DFT results

Compound; System; Method; Remark; Result
short-circuited SrVO3/PbTiO3/SrVO3 (001) capacitor with a tetragonal P4mm film and VO2-terminated electrodes; 17 cation planes thick, ending in PbO, cubic perovskite SrVO3 strained to fit the film, abrupt single-domain model, planes counted from the interface that the polarization points away from; r2SCAN+rVV10; not checked against measurements; "mean cation Bader charge in cation plane 13 1.43 e; mean cation Bader charge in cation plane 14 2.29 e; mean cation Bader charge in cation plane 15 1.43 e; mean cation Bader charge in cation plane 16 2.28 e; mean cation Bader charge in cation plane 17 1.43 e"
a shorted capacitor of tetragonal (P4mm) BaTiO3 (001) between TiC(001) electrodes; 17 cation planes thick, ending in TiO2, rock-salt TiC strained to fit the film, abrupt single-domain model, planes counted from the interface that the polarization points away from; r2SCAN+rVV10; "not checked against measurements; the electrode is strained by up to 8.2%"; "mean cation Bader charge in cation plane 13 2.30 e; mean cation Bader charge in cation plane 14 1.56 e; mean cation Bader charge in cation plane 15 2.30 e; mean cation Bader charge in cation plane 16 1.56 e; mean cation Bader charge in cation plane 17 2.15 e"
tetragonal PbTiO3(001) thin film (space group P4mm) with iridium (001) top and bottom electrodes shorted together; 17 cation planes thick, ending in PbO, fcc Ir strained to fit the film, abrupt single-domain model, planes counted from the interface that the polarization points away from; r2SCAN+rVV10; not checked against measurements; "mean cation Bader charge in cation plane 13 1.42 e; mean cation Bader charge in cation plane 14 2.28 e; mean cation Bader charge in cation plane 15 1.43 e; mean cation Bader charge in cation plane 16 2.28 e; mean cation Bader charge in cation plane 17 1.10 e"
short-circuited capacitor of tetragonal P4mm PbTiO3(001) with Ru-terminated RuAl(001) electrodes; 17 cation planes with PbO outermost, RuAl (structure type CsCl) strained to the film's in-plane cell, sharp-interface monodomain model, planes indexed across the film from the tail to the head of P; r2SCAN+rVV10; "not checked against measurements; the electrode is strained by up to 8.0%"; "mean cation Bader charge in cation plane 13 1.42 e; mean cation Bader charge in cation plane 14 2.28 e; mean cation Bader charge in cation plane 15 1.42 e; mean cation Bader charge in cation plane 16 2.28 e; mean cation Bader charge in cation plane 17 0.98 e"
short-circuited capacitor of tetragonal P4mm BaTiO3(001) with Ru-terminated RuAl(001) electrodes; 16 cation planes thick, ending in TiO2 below and BaO above, CsCl-type RuAl strained to fit the film, abrupt single-domain model, polarized away from the top interface, planes counted from the interface that the polarization points away from; r2SCAN+rVV10; "not checked against measurements; the electrode is strained by up to 5.9%"; "mean cation Bader charge in cation plane 13 1.56 e; mean cation Bader charge in cation plane 14 2.28 e; mean cation Bader charge in cation plane 15 1.57 e; mean cation Bader charge in cation plane 16 2.01 e"
a shorted capacitor of tetragonal (P4mm) PbTiO3 (001) between Co-ended CoAl(001) electrodes; 17 cation planes thick, ending in PbO, CsCl-type CoAl strained to fit the film, abrupt single-domain model, planes counted from the interface that the polarization points away from; r2SCAN+rVV10; not checked against measurements; "mean cation Bader charge in cation plane 13 1.43 e; mean cation Bader charge in cation plane 14 2.29 e; mean cation Bader charge in cation plane 15 1.42 e; mean cation Bader charge in cation plane 16 2.25 e; mean cation Bader charge in cation plane 17 0.97 e"
tetragonal PbTiO3(001) thin film (space group P4mm) with rhodium (001) top and bottom electrodes shorted together; 17 cation planes thick, ending in PbO, fcc Rh strained to fit the film, abrupt single-domain model, planes counted from the interface that the polarization points away from; r2SCAN+rVV10; not checked against measurements; "mean cation Bader charge in cation plane 13 1.43 e; mean cation Bader charge in cation plane 14 2.29 e; mean cation Bader charge in cation plane 15 1.43 e; mean cation Bader charge in cation plane 16 2.28 e; mean cation Bader charge in cation plane 17 1.06 e"
a shorted capacitor of tetragonal (P4mm) PbTiO3 (001) between RuO2-ended SrRuO3(001) electrodes; 17 cation planes thick, ending in PbO, at -1% biaxial strain, cubic perovskite SrRuO3 strained to fit the film, abrupt single-domain model, planes counted from the interface that the polarization points away from; r2SCAN+rVV10; not checked against measurements; "mean cation Bader charge in cation plane 13 1.43 e; mean cation Bader charge in cation plane 14 2.30 e; mean cation Bader charge in cation plane 15 1.43 e; mean cation Bader charge in cation plane 16 2.29 e; mean cation Bader charge in cation plane 17 1.42 e"
short-circuited SrVO3/KNbO3/SrVO3 (001) capacitor with a tetragonal P4mm film and VO2-terminated electrodes; 17 cation planes thick, ending in KO, cubic perovskite SrVO3 strained to fit the film, abrupt single-domain model, planes counted from the interface that the polarization points away from; r2SCAN+rVV10; not checked against measurements; "mean cation Bader charge in cation plane 13 0.83 e; mean cation Bader charge in cation plane 14 2.85 e; mean cation Bader charge in cation plane 15 0.83 e; mean cation Bader charge in cation plane 16 2.83 e; mean cation Bader charge in cation plane 17 0.83 e"
short-circuited capacitor of tetragonal P4mm KNbO3(001) with Ir-terminated IrAl(001) electrodes; 17 cation planes with KO outermost, IrAl (structure type CsCl) strained to the film's in-plane cell, sharp-interface monodomain model, planes indexed across the film from the tail to the head of P; r2SCAN+rVV10; "not checked against measurements; the electrode is strained by up to 6.1%"; "mean cation Bader charge in cation plane 13 0.83 e; mean cation Bader charge in cation plane 14 2.86 e; mean cation Bader charge in cation plane 15 0.83 e; mean cation Bader charge in cation plane 16 2.80 e; mean cation Bader charge in cation plane 17 0.78 e"
tetragonal KNbO3(001) thin film (space group P4mm) with aluminum (001) top and bottom electrodes shorted together; 16 cation planes thick, ending in NbO2 below and KO above, fcc Al strained to fit the film, abrupt single-domain model, polarized away from the top interface, planes counted from the interface that the polarization points away from; r2SCAN+rVV10; "not checked against measurements; an electrode reconstructed"; "mean cation Bader charge in cation plane 13 0.83 e; mean cation Bader charge in cation plane 14 2.80 e; mean cation Bader charge in cation plane 15 0.83 e; mean cation Bader charge in cation plane 16 2.14 e"
tetragonal P4mm KNbO3(001) slab between two TiC(001) contacts held at the same potential; 17 cation planes thick, ending in KO, rock-salt TiC strained to fit the film, abrupt single-domain model, planes counted from the interface that the polarization points away from; r2SCAN+rVV10; "not checked against measurements; the electrode is strained by up to 8.1%"; "mean cation Bader charge in cation plane 13 0.83 e; mean cation Bader charge in cation plane 14 2.86 e; mean cation Bader charge in cation plane 15 0.83 e; mean cation Bader charge in cation plane 16 2.84 e; mean cation Bader charge in cation plane 17 0.80 e"
short-circuited capacitor of tetragonal P4mm KNbO3(001) with Rh-terminated RhAl(001) electrodes; 17 cation planes with NbO2 outermost, RhAl (structure type CsCl) strained to the film's in-plane cell, sharp-interface monodomain model, planes indexed across the film from the tail to the head of P; r2SCAN+rVV10; "not checked against measurements; the electrode is strained by up to 5.6%"; "mean cation Bader charge in cation plane 13 2.84 e; mean cation Bader charge in cation plane 14 0.83 e; mean cation Bader charge in cation plane 15 2.83 e; mean cation Bader charge in cation plane 16 0.83 e; mean cation Bader charge in cation plane 17 2.48 e"